DFT results

When Eu2GeAs2 [#36] is calculated with HSE06, the net magnetic moment μ is 2.80 μ_B/atom.